Q: What does r2SCAN+U give for cesium molybdenum oxide (CsMo3O8) (space group P-3m1)?
A: The electron effective mass for density of states calculations is 5.2 m₀, the conduction band effective density of states N_c at 300 K is 3e+20 cm^-3, the energy offset of the next same-spin conduction band is 0.09 eV, the m_h is 2.9 m₀, the DOS effective mass m*_DOS (holes) is 7.2 m₀ and the effective density of states at the valence band edge at 300 K is 4.8e+20 cm^-3.

Q: What does r2SCAN+rVV10 give for TlPSeS2 (space group Immm)?
A: The electron effective mass for density of states calculations is 1.9 m₀, the conduction band effective density of states N_c at 300 K is 6.8e+19 cm^-3, the CB1–CB2 separation is 0.66 eV, the m_h is 1.6 m₀, the DOS effective mass m*_DOS (holes) is 3.3 m₀ and the effective density of states at the valence band edge at 300 K is 1.5e+20 cm^-3.

Q: What does r2SCAN+U give for rubidium cadmium vanadium fluoride (RbCdVF6) (space group Imma)?
A: The electron effective mass for density of states calculations is 24 m₀, the conduction band effective density of states N_c at 300 K is 2.9e+21 cm^-3, the energy offset of the next same-spin conduction band is 0.00 eV, the m_h is 7.4 m₀, the DOS effective mass m*_DOS (holes) is 7.8 m₀ and the effective density of states at the valence band edge at 300 K is 5.5e+20 cm^-3.

Task: estimate the r2SCAN+rVV10 result for FrOsCl6 (space group C2/c).
Answer: electron effective mass for density of states calculations 6.9 m₀, conduction band effective density of states N_c at 300 K 4.5e+20 cm^-3, energy offset of the next same-spin conduction band 0.00 eV, m_h 6.0 m₀, DOS effective mass m*_DOS (holes) 5.2 m₀ and effective density of states at the valence band edge at 300 K 2.9e+20 cm^-3

Q: What does r2SCAN+U give for potassium lutetium nickel oxide (KLuNiO3) (space group Cmcm)?
A: The electron effective mass for density of states calculations is 9.1 m₀, the conduction band effective density of states N_c at 300 K is 6.9e+20 cm^-3, the energy offset of the next same-spin conduction band is 0.00 eV, the m_h is 3.2 m₀, the DOS effective mass m*_DOS (holes) is 3.5 m₀ and the effective density of states at the valence band edge at 300 K is 1.6e+20 cm^-3.

Q: What does r2SCAN meta-GGA give for CuPtO2 (space group Pmna)?
A: The electron effective mass for density of states calculations is 4.8 m₀, the conduction band effective density of states N_c at 300 K is 2.6e+20 cm^-3, the energy offset of the next same-spin conduction band is 0.00 eV, the m_h is 1.9 m₀, the DOS effective mass m*_DOS (holes) is 3.0 m₀ and the effective density of states at the valence band edge at 300 K is 1.3e+20 cm^-3.

Q: What does r2SCAN+rVV10 give for K3In3SnS8 (space group R-3m)?
A: The electron effective mass for density of states calculations is 0.47 m₀, the conduction band effective density of states N_c at 300 K is 8.1e+18 cm^-3, the CB1–CB2 separation is 0.81 eV, the m_h is 0.94 m₀, the DOS effective mass m*_DOS (holes) is 6.1 m₀ and the effective density of states at the valence band edge at 300 K is 3.8e+20 cm^-3.

Q: What does r2SCAN meta-GGA give for strontium copper indium sulfide (SrCuInS3) (space group Cmcm)?
A: The electron effective mass for density of states calculations is 0.27 m₀, the conduction band effective density of states N_c at 300 K is 3.6e+18 cm^-3, the CB1–CB2 separation is 1.26 eV, the m_h is 2.2 m₀, the DOS effective mass m*_DOS (holes) is 4.3 m₀ and the effective density of states at the valence band edge at 300 K is 2.2e+20 cm^-3.

Q: What does r2SCAN meta-GGA give for Ac2O6S (space group C2/c)?
A: The electron effective mass for density of states calculations is 0.46 m₀, the conduction band effective density of states N_c at 300 K is 7.8e+18 cm^-3, the CB1–CB2 separation is 0.45 eV, the m_h is 2.8 m₀, the DOS effective mass m*_DOS (holes) is 11 m₀ and the effective density of states at the valence band edge at 300 K is 9.1e+20 cm^-3.

Q: What does r2SCAN+rVV10 give for C6H9O9P3 (space group P-1)?
A: The electron effective mass for density of states calculations is 4.2 m₀, the conduction band effective density of states N_c at 300 K is 2.2e+20 cm^-3, the CB1–CB2 separation is 0.01 eV, the m_h is 7.2 m₀, the DOS effective mass m*_DOS (holes) is 11 m₀ and the effective density of states at the valence band edge at 300 K is 9.7e+20 cm^-3.

Task: estimate the r2SCAN+U result for lithium nickel fluoride (LiNiF4) (space group C2/m).
Answer: electron effective mass for density of states calculations 3.2 m₀, conduction band effective density of states N_c at 300 K 1.5e+20 cm^-3, energy offset of the next same-spin conduction band 1.58 eV, m_h 4.7 m₀, DOS effective mass m*_DOS (holes) 8.2 m₀ and effective density of states at the valence band edge at 300 K 5.9e+20 cm^-3

Task: estimate the r2SCAN+rVV10 result for Tilden's reagent (space group P21/c).
Answer: electron effective mass for density of states calculations 5.4 m₀, conduction band effective density of states N_c at 300 K 3.2e+20 cm^-3, CB1–CB2 separation 0.26 eV, m_h 3.3 m₀, DOS effective mass m*_DOS (holes) 5.9 m₀ and effective density of states at the valence band edge at 300 K 3.6e+20 cm^-3